| formula | symmetry | case | theory | largest moment of an atom by PBEsol+U+V [μB] |
|---|---|---|---|---|
| tetragonal Rb2FeF4 | I4/mmm, no. 139 | element: Fe | PBEsol+U+V (U and V by linear response) | 3.38 |